DFT results

Cr2B (space group Fddd) / DFT (r2SCAN) / net magnetic moment: 0.00 μB/atom